First-principles data

Formula; Symmetry; Functional; Remark; Result
LuScO2I2; C2/m; r²SCAN+rVV10; -; effective mass of electrons 2.30 mₑ
SrYRu2Si2; P4mm; r2SCAN; -; "minimum ruthenium–silicon bond distance d_min 2.41 Å; minimum yttrium–ruthenium bond distance d_min 2.90 Å; minimum strontium–ruthenium bond distance d_min 3.26 Å"
TlV4O8; Cm; r²SCAN+U; -; "effective electron mass in the b direction 3.4 mₑ; electron effective mass along a 6.2 mₑ; electron effective mass perpendicular to the ab plane 9.2 mₑ"
Pd5Sn2; Cccm; r2SCAN; -; volume per atom 16.8 Å³/atom
CdNiSnO4; Imma; r²SCAN+U; -; "average volume of cadmium atoms by Bader partitioning 17.0 Å^3; average volume of nickel atoms by Bader partitioning 9.3 Å^3; average volume of tin atoms by Bader partitioning 10.1 Å^3; average volume of oxygen atoms by Bader partitioning 12.9 Å^3"
NdTl; Pm-3m; r2SCAN; -; "plasma frequency ω_p 3.57 eV; Fermi velocity v_F (rms) 4.76 ×10⁵ m/s; ρλ 26.5 ×10⁻¹⁶ Ω m²"
CaAu4In; Cmmm; r2SCAN; -; "ε_2^inter(0.5 eV) 48; ε_2^inter(0.75 eV) 48; ε_2^inter(1 eV) 41; ε_2^inter(1.25 eV) 27; ε_2^inter(1.5 eV) 22; ε_2^inter(2 eV) 15"
RbTlGeO2S; P-1; r²SCAN+SOC; -; "spin-orbit-induced spin splitting in the valence band 0.00 meV; VB spin-splitting coefficient α 0.00 eV Å; spin-orbit-induced spin splitting in the conduction band 0.00 meV; spin-splitting strength α in the conduction band 0.00 eV Å"
TaNiPtCu; I-4m2; r2SCAN; -; "ε_2^inter(3 eV) 21; ε_2^inter(5 eV) 9.2"
Nb5Cr4Al; P4/mmm; r2SCAN; -; volume per atom 15.3 Å³/atom
K3Mg2PdF9; P-3m1; r²SCAN shifted to the HSE06 gap; -; "long-wavelength limit of the optical refractive index n_∞ 1.46; high-frequency dielectric constant 2.15; 589 nm refractive index 1.47; optical birefringence (λ → ∞) 0.003; birefringence value (Δn) at λ = 589 nm 0.004; reciprocal dispersive power 71"
Sc2InC; R-3m; r2SCAN; -; "shear elastic modulus 53.2 GPa; elastic modulus (E) 133 GPa; Poisson's coefficient ν 0.25; mass density 4.86 g/cm^3; incompressibility K 89.1 GPa; A_U 1.1"
LiTa3Rh4Sb4; I-42m; HSE06; -; calculated E_gap 1.18 eV
Mg5Bi; Pmmn; r2SCAN; -; "principal component of the electric field gradient at the bismuth site 15.8 ×10²¹ V/m²; EFG asymmetry parameter η at the Bi site 0.44; Bi quadrupolar coupling constant C_Q (absolute value) 161 MHz; frequency of the uppermost Bi NQR line 26.5 MHz"
Ba8RhPt2Sb; P2/m; r2SCAN; -; "Ba 5p electron count per atom (filled states) 6.0; centre of gravity of the occupied Ba 5p states with respect to the Fermi energy -14.17 eV; Rh 4d electron count per atom (filled states) 9.1; centre of gravity of the occupied Rh 4d states with respect to the Fermi energy -1.67 eV; Pt 5d electron count per atom (filled states) 9.6; centre of gravity of the occupied Pt 5d states with respect to the Fermi energy -2.83 eV"
TaGa; Cmcm; r2SCAN; -; "Ga–Ga nearest-neighbor distance 2.42 Å; minimum tantalum–gallium bond distance d_min 2.61 Å"
Sc5Cu4Ga; P4/mmm; r2SCAN; -; "shear elastic modulus 44.5 GPa; elastic modulus (E) 115 GPa; Poisson's coefficient ν 0.30; mass density 5.27 g/cm^3; incompressibility K 94.0 GPa; A_U 0.53"
TbRu2P2; I4/mmm; r2SCAN; -; "minimum ruthenium–phosphorus bond distance d_min 2.34 Å; minimum terbium–phosphorus bond distance d_min 3.10 Å"
In8Sn3; C2/m; r2SCAN; -; "plasma frequency ω_p 8.33 eV; Fermi velocity v_F (rms) 12.8 ×10⁵ m/s; ρλ 9.60 ×10⁻¹⁶ Ω m²; lowest plasma frequency ω_p 8.13 eV; maximum plasma frequency 8.50 eV; ρλ product along the best axis 9.26 ×10⁻¹⁶ Ω m²"
HfMnGa; P6_3/mmc; r2SCAN; -; worst-axis ρ_0λ 52.5 ×10⁻¹⁶ Ω m²
Ti4Rh5Al; P4/mmm; r2SCAN; -; "plasma frequency ω_p 4.26 eV; Fermi velocity v_F (rms) 3.15 ×10⁵ m/s; ρλ 9.62 ×10⁻¹⁶ Ω m²; lowest plasma frequency ω_p 3.93 eV; maximum plasma frequency 4.86 eV; ρλ product along the best axis 8.61 ×10⁻¹⁶ Ω m²"
BaPd3In; Imma; r2SCAN; metallic, and in good metals electrons carry most of the heat; "K/μ 2.37; longitudinal sound velocity v_L 3.57 km/s; transverse acoustic velocity 1.86 km/s; average sound speed v_avg 2.08 km/s; θ_D 215 K; glass limit of κ_lat 0.49 W m⁻¹ K⁻¹"
Ba2SrBi2; Cmc2_1; r²SCAN shifted to the HSE06 gap+SOC; -; "RI at 589 nm (along a) 3.54; refractive index along the b axis at 589 nm 3.98; index of refraction along c at a wavelength of 589 nm 3.74"
BaNdZn3GaO7; P6_3mc; r2SCAN; -; effective mass of electrons 0.34 mₑ
IrSe2; P-1; r²SCAN+SOC; -; "spin-orbit-induced spin splitting in the valence band 0.00 meV; VB spin-splitting coefficient α 0.00 eV Å; spin-orbit-induced spin splitting in the conduction band 0.00 meV; spin-splitting strength α in the conduction band 0.00 eV Å"
Ac2O2(SO4); C2/c; r2SCAN; -; "principal component of the electric field gradient at the actinium site -6.92 ×10²¹ V/m²; EFG asymmetry parameter η at the Ac site 0.37; principal component of the electric field gradient at the sulfur site 0.73 ×10²¹ V/m²; EFG asymmetry parameter η at the S site 0.36; S quadrupolar coupling constant C_Q (absolute value) 1.22 MHz; frequency of the uppermost S NQR line 0.622 MHz"
Sr2PdAu3Sb4; P-4m2; r²SCAN+rVV10; -; "Sb 5p electron count per atom (filled states) 3.8; centre of gravity of the occupied Sb 5p states with respect to the Fermi energy -3.54 eV"
Hf3Se4; P6_3/m; r2SCAN; -; "shear elastic modulus 39.4 GPa; elastic modulus (E) 99.1 GPa; Poisson's coefficient ν 0.26; mass density 8.30 g/cm^3; incompressibility K 68.0 GPa; A_U 0.44"
SrPd5; P6/mmm; r2SCAN; metallic, and in good metals electrons carry most of the heat; "κ_e (Wiedemann–Franz, 300 K) 36 W m⁻¹ K⁻¹; K/μ 2.47; longitudinal sound velocity v_L 4.49 km/s; transverse acoustic velocity 2.30 km/s; average sound speed v_avg 2.58 km/s; θ_D 290 K; glass limit of κ_lat 0.72 W m⁻¹ K⁻¹"
RbMnZrF7; Cmcm; r²SCAN+U; -; "effective electron mass in the b direction 11 mₑ; electron effective mass along the c axis 18 mₑ; electron effective mass along a 26 mₑ"
Sr5Al6; P-6m2; r2SCAN; -; "average volume of strontium atoms by Bader partitioning 22.7 Å^3; average volume of aluminum atoms by Bader partitioning 34.2 Å^3"
Sr4Zr4O11; Pm; r2SCAN; -; "K/μ 1.74; longitudinal sound velocity v_L 6.81 km/s; transverse acoustic velocity 3.88 km/s; average sound speed v_avg 4.32 km/s; θ_D 525 K; glass limit of κ_lat 1.4 W m⁻¹ K⁻¹"